At the r2SCAN meta-GGA level, UPtGa [P-62m] shows a U RMS displacement per axis at 298 K of 0.075 Å, a Pt RMS displacement per axis at 298 K of 0.080 Å and a Ga RMS displacement per axis at 298 K of 0.083 Å.